Calculated properties

the aqueous cleavage of the Si-N bond of Si(OH)3-NHSiH3 (a cluster model of silicon nitride) by water (helped by ethylenediamine), 3 further explicit waters, etchant at 1 mol/L, associative path | ωB97M-V/SMD//B3LYP-D4 (remark: this method missed its lab check) | Gibbs energy change ΔG for forming the prereaction complex from the separated reactants at 25 °C: 4.5 kJ mol⁻¹ | activation free energy ΔG‡ from the isolated reactants to TS1 at 25 °C (H transfer with formation of the Si-O bond): 52.6 kJ mol⁻¹ | ΔG of the first intermediate (adduct) vs. separated reactants at 25 °C: 35.5 kJ mol⁻¹ | Gibbs energy ΔG of transition state 2 (transfer of hydrogen) relative to the infinitely separated reactants at 25 °C: 68.1 kJ mol⁻¹ | G_rel of intermediate 2 (adduct, 25 °C, reference: reactants at infinite separation): 22.5 kJ mol⁻¹ | ΔG(TS3, Si–N cleavage) vs. separated reactants at 25 °C: 24.9 kJ mol⁻¹
the aqueous oxidation of the Ge-Ge bond of GeH2(GeH3)-GeH3 (a cluster model of germanium) by H2O2 with F⁻, 3 further explicit waters, etchant at 1 mol/L, its parts already together, one-step oxidation | r2SCAN-D4/SMD//B3LYP-D4 (remark: this method missed its lab check) | Gibbs energy change ΔG for forming the prereaction complex from the separated reactants at 25 °C: 22.6 kJ mol⁻¹ | Gibbs energy of the transition state relative to the separated reactants (2 Ge-O bonds form, Ge-Ge breaks, O-O breaks and 2 H transfers, 25 °C): 108.3 kJ/mol | relative free energy of the product complex (PC) at 25 °C, with the sum of the isolated reactants set to zero: -310.9 kJ mol⁻¹
OH⁻-mediated Si–O bond scission in the SiO₂ model cluster SiF₃-OSiH₃ in water, 3 further explicit waters, etchant at 1 mol/L, associative path | PBE0-D3(BJ)/SMD//B3LYP-D4 (remark: this method missed its lab check) | Gibbs energy change ΔG for forming the prereaction complex from the separated reactants at 25 °C: 35.6 kJ mol⁻¹ | ΔG of the first intermediate (adduct) vs. separated reactants at 25 °C: -67.8 kJ mol⁻¹ | G_rel(TS2) at 25 °C (Si–O bond making, isolated reactants = 0): -39.0 kJ mol⁻¹ | G_rel of intermediate 2 (adduct, 25 °C, reference: reactants at infinite separation): -37.8 kJ mol⁻¹ | free energy of the third transition state (2 hydrogen transfers) relative to the isolated reactants at 25 °C: -3.6 kJ mol⁻¹ | free energy of adduct intermediate IM3 with respect to the isolated reactants at 25 °C: -18.0 kJ mol⁻¹
the aqueous cleavage of the Si-O bond of Si(OH)2-O in the ring Si(OH)2O(Si(OH)2O) (a cluster model of strained SiO2) by water, 3 further explicit waters, in pure water, associative path | PBE0-D3(BJ)/SMD//B3LYP-D4 (remark: this method missed its lab check) | Gibbs energy change ΔG for forming the prereaction complex from the separated reactants at 25 °C: -9.6 kJ mol⁻¹ | G(TS1) − G(separated reactants) for Si–O formation at 25 °C: 10.3 kJ mol⁻¹ | ΔG of the first intermediate (adduct) vs. separated reactants at 25 °C: 3.8 kJ mol⁻¹ | G_rel of intermediate 2 (adduct, 25 °C, reference: reactants at infinite separation): 7.2 kJ mol⁻¹ | relative free energy of the product complex (PC) at 25 °C, with the sum of the isolated reactants set to zero: -85.1 kJ mol⁻¹
the aqueous cleavage of the Hf-N bond of Hf(OH)3-NHHf(OH)3 (a cluster model of the oxidised surface of a nitride of Hf) by F⁻, 3 further explicit waters, etchant at 1 mol/L, a path on which the metal first binds the new group | ωB97M-V/SMD//B3LYP-D4 (remark: this method missed its lab check; includes the metal's uptake of water; the metal may hold too few waters; forms with a further bridge, which can be much lower, were left out) | Gibbs energy change ΔG for forming the prereaction complex from the separated reactants at 25 °C: -133.8 kJ mol⁻¹ | activation free energy ΔG‡ from the isolated reactants to TS1 at 25 °C (H transfer with formation of the Hf-F bond): -125.9 kJ mol⁻¹ | G(intermediate) − G(separated reactants) at 25 °C (bond intact, new non-aqua ligand on the metal): -198.4 kJ mol⁻¹ | Gibbs energy of the Hf–N cleavage transition state (TS2) at 25 °C measured from the reactants at infinite separation: -111.5 kJ mol⁻¹ | relative free energy of the product complex (PC) at 25 °C, with the sum of the isolated reactants set to zero: -221.7 kJ mol⁻¹
splitting of the Si–Br bond in Si(SiH₃)₃–Br (a cluster mimicking Si after halogen-based etching) on reaction with HF under aqueous conditions, 1 further explicit water, etchant at 1 mol/L, associative path | LC-ωPBE-D3(BJ)/SMD//B3LYP-D4 (remark: this method missed its lab check) | Gibbs energy change ΔG for forming the prereaction complex from the separated reactants at 25 °C: 33.1 kJ mol⁻¹ | activation free energy ΔG‡ from the isolated reactants to TS1 at 25 °C (H transfer with formation of the Si-F bond): 41.6 kJ mol⁻¹ | ΔG(separated reactants → intermediate adduct) at 25 °C: 41.3 kJ mol⁻¹ | relative free energy of the product complex (PC) at 25 °C, with the sum of the isolated reactants set to zero: 29.8 kJ mol⁻¹
the aqueous cleavage of the Si-Si bond of SiH(SiH3)2-SiH3 (a cluster model of silicon) by H3PO4, 3 further explicit waters, etchant at 1 mol/L, direct path with no adduct | LC-ωPBE-D3(BJ)/SMD//B3LYP-D4 (remark: this method missed its lab check) | Gibbs energy change ΔG for forming the prereaction complex from the separated reactants at 25 °C: 29.4 kJ mol⁻¹ | ΔG(separated reactants → TS, 25 °C) for concerted Si–O formation, Si–Si cleavage and 2 H transfers: 155.0 kJ mol⁻¹ | relative free energy of the product complex (PC) at 25 °C, with the sum of the isolated reactants set to zero: -28.1 kJ mol⁻¹
aqueous reaction of the OH⁻ ion with B(OH)₂-OSi(OH)₃ (a model cluster for borosilicate glass) that breaks the B–O bond, 3 further explicit waters, etchant at 1 mol/L, associative path | PBE0-D3(BJ)/SMD//B3LYP-D4 (remark: this method missed its lab check) | Gibbs energy change ΔG for forming the prereaction complex from the separated reactants at 25 °C: -28.9 kJ mol⁻¹ | activation free energy ΔG‡ from the isolated reactants to TS1 at 25 °C (H transfer with formation of the B-O bond): 17.7 kJ mol⁻¹ | ΔG(separated reactants → intermediate adduct) at 25 °C: -29.1 kJ mol⁻¹ | Gibbs energy of the B–O cleavage transition state (TS2) at 25 °C measured from the reactants at infinite separation: 17.5 kJ mol⁻¹ | relative free energy of the product complex (PC) at 25 °C, with the sum of the isolated reactants set to zero: -33.3 kJ mol⁻¹
the aqueous oxidation of the Si-Si bond of SiH2(OH)-Si(SiH3)2GeH3 (a cluster model of SiGe) by H2O2, 3 further explicit waters, etchant at 1 mol/L, multistep oxidation | LC-ωPBE-D3(BJ)/SMD//B3LYP-D4 (remark: this method missed its lab check) | Gibbs energy change ΔG for forming the prereaction complex from the separated reactants at 25 °C: 23.0 kJ mol⁻¹ | ΔG of the first intermediate (adduct) vs. separated reactants at 25 °C: 80.7 kJ mol⁻¹ | G_rel of intermediate 2 (adduct, 25 °C, reference: reactants at infinite separation): 47.3 kJ mol⁻¹ | Gibbs energy of the third transition state relative to the separated reactants (Si-O forms, Si-Si breaks, O-O breaks and H transfer, 25 °C): 107.7 kJ/mol | relative free energy of the product complex (PC) at 25 °C, with the sum of the isolated reactants set to zero: -468.1 kJ mol⁻¹
the aqueous cleavage of the Si-O bond of SiF3-OSi(OH)3 (a cluster model of SiO2) by F⁻ with NH4⁺, 3 further explicit waters, etchant at 1 mol/L, its parts already together, associative path | ωB97M-V/C-PCM//B3LYP-D4 (remark: this method missed its lab check) | Gibbs energy change ΔG for forming the prereaction complex from the separated reactants at 25 °C: 8.4 kJ mol⁻¹ | G(TS1) − G(separated reactants) for Si–F formation at 25 °C: 11.9 kJ mol⁻¹ | ΔG of the first intermediate (adduct) vs. separated reactants at 25 °C: -36.5 kJ mol⁻¹ | G_rel(TS2) at 25 °C (Si–O bond making, isolated reactants = 0): -18.4 kJ mol⁻¹ | G_rel of intermediate 2 (adduct, 25 °C, reference: reactants at infinite separation): -32.1 kJ mol⁻¹ | free energy of adduct intermediate IM3 with respect to the isolated reactants at 25 °C: 7.5 kJ mol⁻¹
the aqueous cleavage of the V-O bond of VO(OH)2-OVO(OH)2 (a cluster model of V2O5) by water, 3 further explicit waters, in pure water, hydrolysis | PBE0-D3(BJ)/SMD//B3LYP-D4 (remark: this method missed its lab check; includes the metal's uptake of water; the metal may hold too few waters; forms with a further bridge, which can be much lower, were left out) | Gibbs energy change ΔG for forming the prereaction complex from the separated reactants at 25 °C: 10.2 kJ mol⁻¹ | G(TS) − ΣG(isolated reactants) for V–O bond cleavage at 25 °C: 64.1 kJ mol⁻¹ | relative free energy of the product complex (PC) at 25 °C, with the sum of the isolated reactants set to zero: 26.5 kJ mol⁻¹
the aqueous cleavage of the Ge-Si bond of GeH2(SiH3)-SiH3 (a cluster model of SiGe) by two HF, 3 further explicit waters, etchant at 1 mol/L, its parts already together, direct path with no adduct | LC-ωPBE-D3(BJ)/SMD//B3LYP-D4 (remark: this method missed its lab check) | Gibbs energy change ΔG for forming the prereaction complex from the separated reactants at 25 °C: 29.1 kJ mol⁻¹ | Gibbs energy of activation Δ‡G with respect to the separate reactants (Ge-F forms as Ge-Si breaks, transfer of 4 H, T = 25 °C): 188.5 kJ mol⁻¹ | relative free energy of the product complex (PC) at 25 °C, with the sum of the isolated reactants set to zero: 30.7 kJ mol⁻¹
nucleophilic cleavage by F⁻ of the Si–N bond in the Si(OH)₃-NH₂ cluster model of Si3N4 in aqueous media, 2 further explicit waters, etchant at 1 mol/L, associative path | DLPNO-CCSD(T)/CBS//B3LYP-D4 plus ωB97M-V/SMD solvation (remark: this method missed its lab check) | Gibbs energy change ΔG for forming the prereaction complex from the separated reactants at 25 °C: 5.3 kJ mol⁻¹ | G(TS1) − G(separated reactants) for Si–F formation at 25 °C: 37.2 kJ mol⁻¹ | ΔG of the first intermediate (adduct) vs. separated reactants at 25 °C: 15.5 kJ mol⁻¹ | Gibbs energy ΔG of transition state 2 (transfer of hydrogen) relative to the infinitely separated reactants at 25 °C: 34.3 kJ mol⁻¹ | G_rel of intermediate 2 (adduct, 25 °C, reference: reactants at infinite separation): 21.4 kJ mol⁻¹ | free energy of adduct intermediate IM3 with respect to the isolated reactants at 25 °C: 5.5 kJ mol⁻¹
the aqueous oxidation of the Si-H bond of Si(GeH3)(SiH3)2-H (a cluster model of SiGe) by H2O2, 3 further explicit waters, etchant at 1 mol/L, one-step oxidation | LC-ωPBE-D3(BJ)/SMD//B3LYP-D4 (remark: this method missed its lab check) | Gibbs energy change ΔG for forming the prereaction complex from the separated reactants at 25 °C: 30.3 kJ mol⁻¹ | ΔG(separated reactants → TS) at 25 °C with Si–O/H–O forming, Si–H/O–O breaking and 4 H transferring: 204.3 kJ mol⁻¹ | relative free energy of the product complex (PC) at 25 °C, with the sum of the isolated reactants set to zero: -380.3 kJ mol⁻¹
the aqueous oxidation of the Si-Si bond of Si(SiH3)2(OH)-SiH3 (a cluster model of silicon) by ClO⁻, 3 further explicit waters, etchant at 1 mol/L, multistep oxidation | ωB97M-V/C-PCM//B3LYP-D4 (remark: this method missed its lab check) | Gibbs energy change ΔG for forming the prereaction complex from the separated reactants at 25 °C: 16.7 kJ mol⁻¹ | G(TS1) − G(separated reactants) for Si–O formation at 25 °C: 34.9 kJ mol⁻¹ | Gibbs energy of the uncleaved intermediate referenced to infinitely separated reactants at 25 °C: 24.5 kJ mol⁻¹ | Gibbs energy of the second transition state relative to the separated reactants (Si-O forms, Si-Si breaks and O-Cl breaks, 25 °C): 39.4 kJ/mol | relative free energy of the product complex (PC) at 25 °C, with the sum of the isolated reactants set to zero: -486.2 kJ mol⁻¹
cleavage of the Si–O bond in Si(CH₃)(OH)₂-OSi(OH)₃, a molecular model of low-k organosilicate glass, by the F⁻ ion in water, 3 further explicit waters, etchant at 1 mol/L, associative path | r2SCAN-D4/SMD//B3LYP-D4 (remark: this method missed its lab check) | Gibbs energy change ΔG for forming the prereaction complex from the separated reactants at 25 °C: -9.8 kJ mol⁻¹ | G(TS1) − G(separated reactants) for Si–F formation at 25 °C: 39.9 kJ mol⁻¹ | ΔG(separated reactants → intermediate adduct) at 25 °C: 28.9 kJ mol⁻¹ | Gibbs energy of the Si–O cleavage transition state (TS2) at 25 °C measured from the reactants at infinite separation: 53.6 kJ mol⁻¹ | relative free energy of the product complex (PC) at 25 °C, with the sum of the isolated reactants set to zero: 20.6 kJ mol⁻¹
Si–H bond-breaking reaction of SiGe with HF in aqueous media (cluster model: Si(GeH₃)₂(SiH₃)–H), 3 further explicit waters, etchant at 1 mol/L, associative path | r2SCAN-D4/SMD//B3LYP-D4 (remark: this method missed its lab check) | Gibbs energy change ΔG for forming the prereaction complex from the separated reactants at 25 °C: 26.6 kJ mol⁻¹ | ΔG(separated reactants → intermediate adduct) at 25 °C: 80.8 kJ mol⁻¹ | free energy of the second transition state (Si–H bond breaking and hydrogen transfer) with respect to the isolated reactants at 25 °C: 77.1 kJ mol⁻¹ | relative free energy of the product complex (PC) at 25 °C, with the sum of the isolated reactants set to zero: -18.4 kJ mol⁻¹
Si(OH)₃–NHCH₃ + H2O (aqueous Si–N cleavage, SiCN cluster model), 3 further explicit waters, in pure water, associative path | DLPNO-CCSD(T)/CBS//B3LYP-D4 plus ωB97M-V/SMD solvation (remark: this method missed its lab check) | Gibbs energy change ΔG for forming the prereaction complex from the separated reactants at 25 °C: 10.8 kJ mol⁻¹ | ΔG of the first intermediate (adduct) vs. separated reactants at 25 °C: 58.4 kJ mol⁻¹ | G_rel of intermediate 2 (adduct, 25 °C, reference: reactants at infinite separation): -13.3 kJ mol⁻¹ | ΔG(TS3, Si–N cleavage) vs. separated reactants at 25 °C: 0.6 kJ mol⁻¹ | relative free energy of the product complex (PC) at 25 °C, with the sum of the isolated reactants set to zero: -33.4 kJ mol⁻¹
the aqueous cleavage of the Ga-As bond of Ga(OH)2(H2O)-AsH2 (a cluster model of GaAs) by acid hydrolysis with H3O⁺, 4 further explicit waters, etchant at 1 mol/L, hydrolysis | r2SCAN-D4/SMD//B3LYP-D4 (remark: this method missed its lab check; includes the metal's uptake of water; the metal may hold too few waters) | Gibbs energy change ΔG for forming the prereaction complex from the separated reactants at 25 °C: -31.6 kJ mol⁻¹ | Gibbs energy of the first transition state relative to the separated reactants (3 H transfers, 25 °C): 30.7 kJ/mol | G(intermediate) − G(separated reactants) at 25 °C (bond intact, no new metal-bound group other than water): -2.9 kJ mol⁻¹ | relative free energy of the product complex (PC) at 25 °C, with the sum of the isolated reactants set to zero: -5.7 kJ mol⁻¹
breaking of the Ga-P bond in a cluster model of GaP, Ga(OH)₂(H₂O)-PH₂, on reaction with HF in the aqueous phase, 6 further explicit waters, etchant at 1 mol/L, a path on which the metal first binds the new group | PBE0-D3(BJ)/SMD//B3LYP-D4 (remark: this method missed its lab check; includes the metal's uptake of water; the metal may hold too few waters) | Gibbs energy change ΔG for forming the prereaction complex from the separated reactants at 25 °C: -25.9 kJ mol⁻¹ | G(TS1) − G(separated reactants) for Ga–F formation at 25 °C: 8.9 kJ mol⁻¹ | free energy of intermediate 1 (bond not yet cleaved, new ligand other than water bound to the metal) at 25 °C with respect to the separated reactants: -34.5 kJ mol⁻¹ | ΔG(TS2, 2 H transfers) vs. separated reactants at 25 °C: 27.5 kJ mol⁻¹ | second-intermediate free energy referenced to the free reactants (bond not yet broken, entering group other than water bonded to the metal, 25 °C): -9.2 kJ mol⁻¹ | relative free energy of the product complex (PC) at 25 °C, with the sum of the isolated reactants set to zero: -27.4 kJ mol⁻¹
aqueous etch step in which H₃PO₄ breaks the Si-O bond of the Zr-silicate cluster Si(OH)₃-OZr(OH)₃, 3 further explicit waters, etchant at 1 mol/L, associative path | r2SCAN-D4/SMD//B3LYP-D4 (remark: this method missed its lab check; includes the metal's uptake of water; the metal may hold too few waters; forms with a further bridge, which can be much lower, were left out) | Gibbs energy change ΔG for forming the prereaction complex from the separated reactants at 25 °C: -65.4 kJ mol⁻¹ | G(TS1) − G(separated reactants) for Si–O formation at 25 °C: -7.5 kJ mol⁻¹ | ΔG(separated reactants → intermediate adduct) at 25 °C: -8.4 kJ mol⁻¹ | Gibbs energy of the Si–O cleavage transition state (TS2) at 25 °C measured from the reactants at infinite separation: 4.8 kJ mol⁻¹ | relative free energy of the product complex (PC) at 25 °C, with the sum of the isolated reactants set to zero: -25.2 kJ mol⁻¹
the aqueous cleavage of the Si-Si bond of SiH(GeH3)(SiH3)-SiH3 (a cluster model of SiGe) by OH⁻, 3 further explicit waters, etchant at 1 mol/L, associative path | r2SCAN-D4/SMD//B3LYP-D4 (remark: this method missed its lab check) | Gibbs energy change ΔG for forming the prereaction complex from the separated reactants at 25 °C: 33.9 kJ mol⁻¹ | G(TS1) − G(separated reactants) for Si–O formation at 25 °C: 51.3 kJ mol⁻¹ | ΔG of the first intermediate (adduct) vs. separated reactants at 25 °C: 28.8 kJ mol⁻¹ | Gibbs free energy of TS2 (Si–Si bond cleavage) relative to the separated reactants at 25 °C: 66.6 kJ mol⁻¹ | second-intermediate free energy referenced to the free reactants (bond broken, entering group bonded to the centre, 25 °C): 48.3 kJ mol⁻¹ | relative free energy of the product complex (PC) at 25 °C, with the sum of the isolated reactants set to zero: -50.7 kJ mol⁻¹
reaction with liquid water that breaks the Hf–N bond in a Hf(OH)₃-NH₂ cluster representing the oxidized surface of hafnium nitride, 3 further explicit waters, in pure water, hydrolysis | LC-ωPBE-D3(BJ)/SMD//B3LYP-D4 (remark: this method missed its lab check; includes the metal's uptake of water; the metal may hold too few waters) | Gibbs energy change ΔG for forming the prereaction complex from the separated reactants at 25 °C: -130.6 kJ mol⁻¹ | G(TS) − ΣG(isolated reactants) for Hf–N bond cleavage at 25 °C: -72.9 kJ mol⁻¹ | relative free energy of the product complex (PC) at 25 °C, with the sum of the isolated reactants set to zero: -116.0 kJ mol⁻¹
the aqueous cleavage of the B-O bond of [BF(OH)2-OH]⁻ by HF, 3 further explicit waters, etchant at 1 mol/L, dissociative path | LC-ωPBE-D3(BJ)/SMD//B3LYP-D4 (remark: this method missed its lab check) | Gibbs energy change ΔG for forming the prereaction complex from the separated reactants at 25 °C: 4.7 kJ mol⁻¹ | Gibbs energy of the first transition state relative to the separated reactants (B-O breaks, 25 °C): 35.8 kJ/mol | relative Gibbs free energy of the intermediate at 25 °C (bond broken and not replaced, separated reactants = 0): -2.1 kJ mol⁻¹ | G_rel(TS2) at 25 °C (B–F bond making, isolated reactants = 0): 33.7 kJ mol⁻¹ | relative free energy of the product complex (PC) at 25 °C, with the sum of the isolated reactants set to zero: -11.8 kJ mol⁻¹
aqueous cleavage of the Si-O bond of Si(OH)3-OAl(OH)3⁻ (a cluster model of a silicate of Al) by water, 3 further explicit waters, in pure water, associative path | r2SCAN-D4/SMD//B3LYP-D4 (remark: this method missed its lab check; includes the metal's uptake of water; the metal may hold too few waters; forms with a further bridge, which can be much lower, were left out) | Gibbs energy change ΔG for forming the prereaction complex from the separated reactants at 25 °C: -11.6 kJ mol⁻¹ | first transition-state Gibbs energy referenced to infinitely separated reactants (silicon–oxygen bond formation and 2 hydrogen transfers, 25 °C): 92.3 kJ mol⁻¹ | ΔG(separated reactants → intermediate adduct) at 25 °C: 52.1 kJ mol⁻¹ | Gibbs energy of the Si–O cleavage transition state (TS2) at 25 °C measured from the reactants at infinite separation: 54.0 kJ mol⁻¹ | relative free energy of the product complex (PC) at 25 °C, with the sum of the isolated reactants set to zero: 8.4 kJ mol⁻¹
scission of the Si-N bond of SiF₃-NHSiH₃ (a Si3N4 model cluster) by H₂F₃⁻ in aqueous solution, 3 further explicit waters, etchant at 1 mol/L, associative path | PBE0-D3(BJ)/SMD//B3LYP-D4 (remark: this method missed its lab check) | Gibbs energy change ΔG for forming the prereaction complex from the separated reactants at 25 °C: 24.9 kJ mol⁻¹ | activation free energy ΔG‡ from the isolated reactants to TS1 at 25 °C (H transfer with formation of the Si-F bond): 33.4 kJ mol⁻¹ | ΔG of the first intermediate (adduct) vs. separated reactants at 25 °C: -17.3 kJ mol⁻¹ | Gibbs energy ΔG of transition state 2 (transfer of hydrogen) relative to the infinitely separated reactants at 25 °C: -3.0 kJ mol⁻¹ | G_rel of intermediate 2 (adduct, 25 °C, reference: reactants at infinite separation): -16.7 kJ mol⁻¹ | ΔG‡ for Si-O bond formation via TS3 measured from the separated reactants at 25 °C: -5.1 kJ mol⁻¹
the aqueous cleavage of the Si-O bond of Si(OH)3-OHf(OH)3 (a cluster model of a silicate of Hf) by HF with H3O⁺, 3 further explicit waters, etchant at 1 mol/L, its parts already together, associative path | LC-ωPBE-D3(BJ)/SMD//B3LYP-D4 (remark: this method missed its lab check; includes the metal's uptake of water; the metal may hold too few waters; forms with a further bridge, which can be much lower, were left out) | Gibbs energy change ΔG for forming the prereaction complex from the separated reactants at 25 °C: -87.1 kJ mol⁻¹ | ΔG of the first intermediate (adduct) vs. separated reactants at 25 °C: -59.6 kJ mol⁻¹ | ΔG(TS2, 2 H transfers) vs. separated reactants at 25 °C: -26.1 kJ mol⁻¹ | G_rel of intermediate 2 (adduct, 25 °C, reference: reactants at infinite separation): -66.1 kJ mol⁻¹ | ΔG(TS3, Si–O cleavage) vs. separated reactants at 25 °C: -37.9 kJ mol⁻¹ | relative free energy of the product complex (PC) at 25 °C, with the sum of the isolated reactants set to zero: -66.5 kJ mol⁻¹
cleavage of the Si–Si bond in the Si cluster model Si(SiH₃)₂(OH)-SiH₃ by HF in water, 4 further explicit waters, etchant at 1 mol/L, associative path | ωB97M-V/C-PCM//B3LYP-D4 (remark: this method missed its lab check) | Gibbs energy change ΔG for forming the prereaction complex from the separated reactants at 25 °C: 25.9 kJ mol⁻¹ | G(TS1) − G(separated reactants) for Si–F formation at 25 °C: 81.5 kJ mol⁻¹ | ΔG of the first intermediate (adduct) vs. separated reactants at 25 °C: 69.2 kJ mol⁻¹ | Gibbs free energy of TS2 (Si–Si bond cleavage) relative to the separated reactants at 25 °C: 103.9 kJ mol⁻¹ | second-intermediate free energy referenced to the free reactants (bond broken, entering group bonded to the centre, 25 °C): 90.8 kJ mol⁻¹ | ΔG‡ for H transfer via TS3 measured from the separated reactants at 25 °C: 93.7 kJ mol⁻¹
aqueous cleavage of the Zn-O bond of Zn(OH)(H2O)2-OZn(OH)(H2O)2 (a cluster model of an oxide of In, Ga, Zn or Sn, such as IGZO or ITO) by water (helped by NH3), 3 further explicit waters, etchant at 1 mol/L, hydrolysis | LC-ωPBE-D3(BJ)/SMD//B3LYP-D4 (remark: this method missed its lab check; includes the metal's uptake of water; the metal may hold too few waters; forms with a further bridge, which can be much lower, were left out) | Gibbs energy change ΔG for forming the prereaction complex from the separated reactants at 25 °C: -13.5 kJ mol⁻¹ | G(TS) − ΣG(isolated reactants) for Zn–O bond cleavage at 25 °C: 28.5 kJ mol⁻¹ | relative free energy of the product complex (PC) at 25 °C, with the sum of the isolated reactants set to zero: 5.4 kJ mol⁻¹
breaking of the Si–O bond in the SiO₂ model compound Si(OH)₃-OSi(OH)₃ by the HO₂⁻ ion (its O–O bond remaining unbroken) under aqueous conditions, 3 further explicit waters, etchant at 1 mol/L, associative path | r2SCAN-D4/SMD//B3LYP-D4 (remark: this method missed its lab check) | Gibbs energy change ΔG for forming the prereaction complex from the separated reactants at 25 °C: -33.1 kJ mol⁻¹ | activation free energy ΔG‡ from the isolated reactants to TS1 at 25 °C (H transfer with formation of the Si-O bond): 9.6 kJ mol⁻¹ | ΔG(separated reactants → intermediate adduct) at 25 °C: -10.9 kJ mol⁻¹ | Gibbs energy of the Si–O cleavage transition state (TS2) at 25 °C measured from the reactants at infinite separation: 26.1 kJ mol⁻¹ | relative free energy of the product complex (PC) at 25 °C, with the sum of the isolated reactants set to zero: -8.8 kJ mol⁻¹
hydrolytic cleavage in water of the germanium–hydrogen bond of germanium modeled as a GeH(GeH₃)₂–H cluster, 1 further explicit water, in pure water, direct path with no adduct | ωB97M-V/SMD//B3LYP-D4 (remark: this method missed its lab check) | Gibbs energy change ΔG for forming the prereaction complex from the separated reactants at 25 °C: 18.2 kJ mol⁻¹ | relative Gibbs free energy of the TS for Ge–O formation, Ge–H cleavage and H transfer at 25 °C (separated reactants = 0): 211.9 kJ mol⁻¹ | relative free energy of the product complex (PC) at 25 °C, with the sum of the isolated reactants set to zero: 23.7 kJ mol⁻¹
aqueous cleavage of the Si-Si bond of SiH2(OH)-SiH2CH3 (a cluster model of carbon-doped silicon) by HF2⁻, 3 further explicit waters, etchant at 1 mol/L, associative path | ωB97M-V/SMD//B3LYP-D4 (remark: this method missed its lab check) | Gibbs energy change ΔG for forming the prereaction complex from the separated reactants at 25 °C: 19.8 kJ mol⁻¹ | G(TS1) − G(separated reactants) for Si–F formation at 25 °C: 59.8 kJ mol⁻¹ | ΔG(separated reactants → intermediate adduct) at 25 °C: 33.1 kJ mol⁻¹ | G(TS2) − G(separated reactants) for Si–Si breaking with 2 H transfers at 25 °C: 89.5 kJ mol⁻¹ | relative free energy of the product complex (PC) at 25 °C, with the sum of the isolated reactants set to zero: -116.3 kJ mol⁻¹